Calculated properties

Formula	Space group	System	Functional	Remark	Result
Ge4 Pd3 Pt1	Pm	-	DFT-LDA	-	density of states within about 0.4 eV of the Fermi level 0.265 states/eV per atom; energy of mixing from PtGe and PdGe in the Pnma structure -7.763 meV/atom
Ga2 In1 P1 Sb2	P3m1	-	WC	-	density of states within about 0.4 eV of the Fermi level 0.113 states/eV per atom
Ge3 Sn1	P3m1	neutral Ge vacancy defect (site 5 of 6), 32-atom cell	vdW-DF-cx	doubtful: a label or description may not fit the structure that was computed	density of states within about 0.4 eV of the Fermi level 0.226 states/eV per atom
HfZr2N3	P-3m1	O substituting for N (next to 3 Hf and 3 Zr), 1 in 12	GGA-PBEsol	-	density of states within about 0.4 eV of the Fermi level 0.329 states/eV per atom
SnPtSe4	P-3m1	Al substituting for Sn, 1 in 4	optB88-vdW	-	density of states within about 0.4 eV of the Fermi level 0.206 states/eV per atom
RhCd2	P4/mmm	under -0.8% of biaxial strain in the (001) plane	GGA-PBEsol	-	density of states within about 0.4 eV of the Fermi level 0.376 states/eV per atom
Mo1 Re1 S4	-	isolated sheet	DFT-LDA	-	density of states within about 0.4 eV of the Fermi level 0.402 states/eV per atom
L12 AgAu3	Pm-3m	-	DFT-LDA	-	density of states within about 0.4 eV of the Fermi level 0.279 states/eV per atom
C1 Si3	P-4m2	neutral Si vacancy defect (next to 4 Si), 32-atom cell	GGA-PBE	-	density of states within about 0.4 eV of the Fermi level 0.098 states/eV per atom
L12 LuGa3	-	-	PW91	doubtful: the k-mesh, or the interpolation on it, may be too coarse	density of states within about 0.4 eV of the Fermi level 0.351 states/eV per atom
Nb2Rh5Cu2Al5	P4mm	-	optB88-vdW	-	density of states within about 0.4 eV of the Fermi level 0.449 states/eV per atom
S6 Sn1 W2	P3m1	Se incorporated on the S sublattice (site 3 of 6), 1 in 24	PBE+D3(BJ)	-	density of states within about 0.4 eV of the Fermi level 0.091 states/eV per atom
Pd1 Se1 Te1	P3m1	neutral Te vacancy defect, 27-atom cell	r²SCAN	-	density of states within about 0.4 eV of the Fermi level 0.453 states/eV per atom
C1 Hf2 N2 Zr1	P3m1	-	GGA-PBEsol	-	density of states within about 0.4 eV of the Fermi level 0.280 states/eV per atom
Al3 Cu5	C2/m	Fe incorporated on the Cu sublattice (next to 2 Al and 10 Cu), 1 in 15	GGA-PBEsol	-	density of states within about 0.4 eV of the Fermi level 0.382 states/eV per atom; spin polarisation near the Fermi level -19.04 %; net spin moment of the cell 2.497 μB; largest spin moment on one atom 2.375 μB
Hf1 Mo1 N2	P-6m2	neutral Hf vacancy defect, 32-atom cell	GGA-PBE	-	density of states within about 0.4 eV of the Fermi level 0.486 states/eV per atom